Sr-doped m-Hf<sub>0.25</sub>Zr<sub>0.75</sub>O<sub>2</sub> (P21/c), 6.25 cat% Sr, with 3.12% compensating O vacancies, stress-free, one quasi-random Zr23Hf7Sr2O62 cell / PBEsol / orientationally averaged static dielectric constant, clamped cell 20.2 / lowest principal static dielectric constant at constant strain 16.8 / median principal value of the static relative permittivity tensor, constant strain 21.4 / highest principal component of the static clamped-strain permittivity 22.4
Si(001)-(2×1) slab with the remaining surface sites passivated by hydrogen, band of the rock of SiH3 bonded to Ge (2 modes per cell) at the reacting site after the step SiH4(g) → SiH3* + H* (at the two atoms of one dimer (bare Si and bare Ge)), 2.4 nm² cell / PBEsol (remark: not checked against measurements; the product may have lower forms) / per-cell infrared absorption intensity for light polarized normal to the surface 0.6 km/mol
hexagonal germanium dioxide, nitrogen–nitrogen defect pair (N<sub>O</sub>–N<sub>O</sub>), charge -1, spin 1/2, about C1 symmetry, nucleus: Ge with 1 N at 1.75 Å and 3 O at 1.77 to 1.79 Å, 4.39 Å from the atom with the most spin / r²SCAN on HSE06 geometries (remark: this charge is never the stable one; the isotropic part lacks core polarization) / ⁷³Ge Fermi contact hyperfine interaction -13.0 MHz / uniaxial part (A∥ − A<sub>iso</sub>)/2 of the Ge-73 hyperfine tensor -0.91 MHz
hexagonal lanthanum oxide (#164), lanthanum-site zinc (Zn<sub>La</sub>), charge +1, spin 1, about Cs symmetry, nucleus: La with 7 O at 2.34 to 2.79 Å, 2.79 Å from the atom with the most spin, mean of 2 alike / DD-PBE0 on HSE06 geometries (remark: a lower, rearranged state exists) / site spin magnetisation (Voronoi-cell integration) -0.005 electrons
F-decorated O vacancy near the SiO<sub>2</sub>/Si(001) interface in model 3, 5.6 Å into the amorphous SiO2 from interface 1 / HSE06 (remark: one site in one model; includes a wider rearrangement of the stack; not checked against measurements) / E<sub>b</sub>(F) at constant q = +1 (vs. free F atom, E<sub>b</sub> > 0 means bound) 7.08 eV
N<sub>2</sub>O on the bare GaAs(110) surface, coverage 0.74 per nm², intact / RPBE-D3//r²SCAN+rVV10 (remark: the same calculation in r2SCAN+rVV10 missed its lab check; at best metastable, as a reacted form is lower in r2SCAN+rVV10) / adsorption energy, defined as E(adsorbate/surface) − E(surface) − E(free adsorbate) -0.17 eV
N/InP(110) with 4.1 N atoms nm⁻² adsorbed on the originally clean surface, 1.47 nm² cell / r²SCAN+rVV10 (remark: a rebuilt layer, which a real surface needn't reach) / number of back bonds broken in the simulation cell 10
cubic trimolybdenum silicide (#223), B at a vacancy trap on the Si sublattice, B next to 12 Mo / r²SCAN (remark: not checked against measurements) / E<sub>b</sub> of interstitial B to the vacancy (no ZPE, E<sub>b</sub> > 0 for attraction) 5.25 eV / vacancy trapping energy of interstitial boron with zero-point correction (positive when trapping is favorable) 5.32 eV
pre-reaction complex of the gas-phase protolysis Nb(CH<sub>3</sub>)<sub>3</sub>Cl<sub>2</sub> + CH<sub>3</sub>OH → Nb(CH<sub>3</sub>O)(CH<sub>3</sub>)<sub>2</sub>Cl<sub>2</sub> + CH<sub>4</sub>, singlet / ωB97X-D3(BJ) / r_H–C (bond formed during the reaction) 2.32 Å / H-C Mayer bond order (bond formed by the reaction) 0.00
otherwise H-covered 4H-SiC(11-20), reaction H(g) + CH3* → CH4(g) (abstraction by a radical) at a surface Si atom, a neighbouring C bears H, 1.07 nm² cell / r²SCAN+rVV10 (remark: not checked against measurements) / adsorption energy before reaction (negative if bound) -0.03 eV / energy of reaction from isolated reactants to adsorbed products, before any product desorbs -1.20 eV / energy cost of desorbing the gaseous product from the surface 0.13 eV
(100) facet of δ-ZnCl<sub>2</sub>, ligand transfer Cl* + Hacac → acac* + HCl, which hands acac to a top Zn atom (originally bonded to 4 Cl), 1.82 nm² cell / HSE06-D3(BJ)//r²SCAN+rVV10 (remark: not checked against measurements) / adsorption energy before reaction (negative if bound) -0.71 eV / energy of reaction from the isolated reactants to the adsorbed products, without desorption 0.59 eV / reaction energy from the separated reactants to the separated products, in the surface's lowest form found 0.45 eV
cubic platinum dialuminide (#225), fluorite-type structure, under a constant hydrostatic tension of 2 GPa, in tension along [100], other stresses relaxed, stress and strain counted from the hydrostatic state / r²SCAN (remark: past the first instability in r2SCAN) / bond length d of the most stretched Al–Al pair at a tensile strain of 25% 3.705 Å / bond length d of the most stretched Al–Al pair at a tensile strain of 27.5% 3.779 Å / bond length d of the most stretched Al–Al pair at a tensile strain of 30% 3.853 Å / bond length d of the most stretched Al–Al pair at a tensile strain of 32.5% 3.927 Å / bond length d of the most stretched Al–Al pair at a tensile strain of 35% 4.001 Å / bond length d of the most stretched Al–Al pair at a tensile strain of 37.5% 4.075 Å
gaseous RhF(CO)2, name: dicarbonylfluororhodium / binary-encounter-Bethe (BEB) theory on G0W0 levels//ωB97X-D3(BJ) (remark: not checked against measurements) / Maxwellian EII rate coefficient at kT_e = 2 eV 2.6e-16 m³/s / Maxwellian EII rate coefficient at kT_e = 3 eV 2.1e-15 m³/s / Maxwellian EII rate coefficient at kT_e = 5 eV 1.4e-14 m³/s / Maxwellian EII rate coefficient at kT_e = 10 eV 7.6e-14 m³/s
adsorbate-free Ta(110) surface, ordered monolayer of the thiol C11H24OS (R-SH → RS* + ½ H2, R = 11-hydroxyundecyl), 5.21 molecules per nm², 2 per cell / optB88-vdW on rev-vdW-DF2 geometries (remark: not checked against measurements; noisy by about 0.05 eV) / Φ<sub>bare</sub> 4.99 eV
Si<sub>3</sub>Ge:Be (P-4m2, [Be] = 7.5×10²⁰ cm⁻³, 2.08% of Si sites), ordered alloy, periodic array of neutral dopants, site beside 2 Si and 2 Ge, at the undoped r2SCAN lattice, site symmetry mm2, no spin-orbit coupling / HSE06 on r²SCAN geometries (remark: not checked against measurements; another form is close in energy, and other methods may prefer it) / band velocity at E<sub>F</sub> normalised to the undoped value after correction for band folding by the dopant array 0.97 / Fermi-surface spectral weight of the unfolded band 82 % / fraction of the band's weight on beryllium at the Fermi surface 5.4 % / host band weight on the substitution site before doping (at the Fermi surface) 1.4 %
alpha-alumina (#167), vacancy–yttrium defect pair (Va<sub>O</sub>–Y<sub>Al</sub>), charge +1, spin 1/2, about C1 symmetry, nucleus: O with 4 Al at 1.91 to 1.98 Å, 4.24 Å from the atom with the most spin / r²SCAN on HSE06 geometries / ¹⁷O C<sub>Q</sub> 2.84 MHz / site spin magnetisation (Voronoi-cell integration) 0.033 electrons
wurtzite gallium nitride, fluorine–manganese defect pair (F<sub>i</sub>–Mn<sub>Ga</sub>), in its lowest form at each charge / r²SCAN (remark: not checked against measurements) / minimum eigenvalue of the elastic dipole tensor P(q = -1), electron chemical potential at the VBM (positive for a defect that expands the host) 8.0 eV / intermediate principal value of the elastic dipole tensor (positive = expansive) for charge state -1, Fermi level at the VBM 10.7 eV / maximum eigenvalue of the elastic dipole tensor P<sub>ij</sub> for q = -1 and E<sub>F</sub> = E<sub>VBM</sub> (positive = expansive) 14.2 eV
zircon-type hafnium silicate, hafnium-site scandium (Sc<sub>Hf</sub>), charge 0, spin 1/2, about C1 symmetry, nucleus: O with 1 Si at 1.61 Å and 2 Hf at 2.12 to 2.26 Å, 2.63 Å from the atom with the most spin / r²SCAN on HSE06 geometries (remark: a lower, rearranged state exists) / ¹⁷O C<sub>Q</sub> -2.05 MHz / site spin magnetisation (Voronoi-cell integration) 0.054 electrons
adsorbed Zn monomer at a type-B step (triangular microfacet) on Ag(111) / transition-state theory on PBEsol with r²SCAN+rVV10's prefactor (remark: the same calculation in r2SCAN+rVV10 missed its lab check on barriers; the prefactor is assumed, and may be tenfold off) / Γ<sub>ex</sub> per path for step descent at 25 °C 8.2e+09 s⁻¹ / Γ<sub>ex</sub> per path for step descent at 100 °C 2.4e+10 s⁻¹ / Γ<sub>ex</sub> per path for step descent at 250 °C 7.9e+10 s⁻¹
slab of Pca2_1 Hf<sub>0.5</sub>Zr<sub>0.5</sub>O<sub>2</sub>(111) in contact on both sides with the (111) surface of short-circuited platinum electrodes, 6 cation planes thick, ordered alloy, fcc Pt strained to fit the film, abrupt single-domain model, polarization counted from cubic fluorite, with 1/2 O added and 1/2 H added for each outermost cation at its top interface, polarized away from the top interface, planes counted from the interface that the polarization points away from / r²SCAN+rVV10 (remark: not checked against measurements; an electrode reconstructed) / out-of-plane polar cation–anion displacement δ<sub>z</sub> in cation plane 1 0.15 Å / out-of-plane polar cation–anion displacement δ<sub>z</sub> in cation plane 2 0.14 Å / out-of-plane polar cation–anion displacement δ<sub>z</sub> in cation plane 3 0.14 Å / out-of-plane polar cation–anion displacement δ<sub>z</sub> in cation plane 4 0.14 Å / out-of-plane polar cation–anion displacement δ<sub>z</sub> in cation plane 5 0.14 Å / out-of-plane polar cation–anion displacement δ<sub>z</sub> in cation plane 6 0.20 Å
reaction in which H<sub>2</sub>O<sub>2</sub> in water oxidizes the germanium–silicon bond of the SiGe model cluster Ge(OH)F<sub>2</sub>-SiH<sub>3</sub>, 3 further explicit waters, etchant at 1 mol/L, an alternative to the lowest path found, multistep oxidation / PBE0-D3(BJ)/SMD//B3LYP-D4 (remark: this method missed its lab check; rough, as a constrained structure stands in for a saddle; ωB97M-V's barriers for Ge and SiGe are far above those from measured etch rates) / effective activation Gibbs energy at 25 °C (maximum rise above the lowest preceding minimum, reactants included) 66.3 kJ mol⁻¹
c-indium oxide, vacancy–gallium defect pair (Va<sub>In</sub>–Ga<sub>In</sub>), on the In site with 6 O neighbours at a mean 2.19 Å and the In site with 6 O neighbours at a mean 2.19 Å, net spin 1 μB at charge -2 and 0 μB at charge -3, in a metastable form at charge -3 / DD-r²SCAN (remark: one charge is never the lowest (negative U)) / ΔQ (-2/-3) 3.54 amu^½ Å / peak atomic displacement for the -2/-3 charge-state pair 0.22 Å
NiAl (Pm-3m), randomly placed Ar atoms on Al sites, 6.1 per 100 lattice sites, or 12% of the Al sites / r²SCAN on PBEsol geometries (remark: the lattice partly rebuilt itself on relaxing; a cell changed shape, which a film might not allow) / N(E<sub>F</sub>) 0.44 states/(eV atom)
a-Si<sub>2</sub>N<sub>2</sub>O (1.7 NH<sub>2</sub> nm⁻², 3.4 OH nm⁻², 3.4 NH nm⁻²), etch step (*N)(*O)2SiF + H2O(g) → (*N)(*O)SiF(OH) + *OH (H2O breaking the Si-O back bond), at the Si that starts bonded to F at 1.59, O at 1.62, O at 1.62 and N at 1.70 Å, whose 1.62 Å bond breaks, 1.18 nm² cell / HSE06-D3(BJ)//r²SCAN+rVV10 (remark: one patch of a glass that a learned potential made; one site of one small amorphous model; the surface is metastable, as it has a lower form) / calculated pre-reaction bandgap of the thin slab with surface states 5.28 eV / slab HOMO energy vs. vacuum before the reaction step -6.67 eV / slab LUMO energy vs. vacuum before the reaction step -1.39 eV
hydrogen interstitial (H_i) in a-In-Sn-Zn-O with In:Sn:Zn = 1:1:1 / HSE06 (relaxed in HSE06) (remark: a learned potential made the glass; not checked against measurements; only 5 of 18 sites gave a value; a larger cell would probably lower r2SCAN's barrier at some sites) / standard deviation over sites of the lowest single-hop barrier, charge -1, from H on metal to a hydroxyl 0.27 eV
near-interface O vacancy in Si<sub>4</sub>O<sub>5</sub>N<sub>2</sub>/Si(001), 1.9 Å into the amorphous Si4O5N2 from interface 1, total charge 0, reaction: Si-Si + HF → Si-F + H-Si / r²SCAN+rVV10 (remark: one path at one site in one model; not checked against measurements) / relative energy of the initial state (zero: separated neutral site and HF gas molecule) 0.10 eV / apparent reaction barrier measured from the isolated neutral site and gaseous HF 0.71 eV / FS energy referenced to the separated reactants, neutral site and gas-phase HF -1.49 eV
amorphous Ga<sub>2</sub>O<sub>3</sub>, O atom (bonded to 3 Ga; 3.14 Å from the defect) at an O vacancy holding one H (charge -1; as H on metal; the missing O was bonded to 3 Ga; nearest metals Ga at 1.5 Å, Ga at 1.8 Å, Ga at 2.2 Å, Ga at 3.3 Å and Ga at 3.4 Å) / HSE06 on r²SCAN geometries (remark: such values missed their lab check; a learned potential made the glass; metals trap two of the electrons) / ¹⁷O C_Q 5.10 MHz
gaseous LaH(NEtMe)2, name: bis(ethylmethylamido)hydridolanthanum / B2GP-PLYP-D3(BJ)//ωB97X-D3(BJ) (remark: not checked against measurements) / vertical IE 7.45 eV / adiabatic ionisation energy 6.74 eV / VEA 0.29 eV / electron affinity (adiabatic) 0.42 eV / first VDE of the corresponding monoanion 0.57 eV
polar orthorhombic (Pca21) Hf0.5Zr0.5O2 with Zn on 3.12% of the cation sites and compensating vacancies on 1.56% of the O sites, clamped to the polar phase's (001) plane at +2% biaxial strain, in its own lowest orientation, one quasi-random Zr16Hf15ZnO63 cell / HSE06 on r²SCAN+rVV10 geometries (remark: not checked against measurements) / relative energy with respect to the ferroelectric Pca2_1 film -13.3 meV per formula unit
Ta occupying Si sites at the coincidence-lattice interface of tetragonal MoSi<sub>2</sub>(110) against Ti-terminated TiN(111), one solute atom per 0.71 nm², matched at 4:9 surface cells, rotated by 0.1°, TiN strained by 0.9% and 0.6% / PBEsol (remark: the same calculation in r2SCAN missed its lab check; an idealized interface, with no sites tried inside the TiN; the conductor would break within itself first) / ΔW<sub>sep</sub> per solute atom (Rice-Wang), solute on the MoSi<sub>2</sub> fracture surface, negative for embrittlement -0.87 eV
amorphous In-Ga-Zn oxide (In:Ga:Zn = 1:3:2), O atom (bonded to 1 In and 2 Ga; 3.00 Å from the defect) at an O vacancy (charge 0; the missing O was bonded to 2 Ga and 1 Zn; nearest metals Ga at 1.5 Å, Ga at 1.6 Å, Zn at 1.9 Å, Ga at 3.5 Å and Zn at 3.5 Å) / HSE06 on r²SCAN geometries (remark: such values missed their lab check; a learned potential made the glass) / ¹⁷O C_Q 5.85 MHz
β-Si<sub>3</sub>N<sub>4</sub>(0001) with surface densities of 6.0 nm⁻² for NH<sub>2</sub> and 6.0 nm⁻² for NH, band of the antisymmetric Si-N stretch of NH bonded to two Si (2 modes per cell) at the reacting site after the step N-H* + HfI4 → N-HfI3* + HI, 1.5 nm² cell / r²SCAN+rVV10 (remark: the product may have lower forms) / mean length of the bonds involved in the stretch 1.708 Å / Cartesian IFC between the bonded atoms in the bond direction 20.4 eV/Å² / share of the assigned vibration in the band 78 %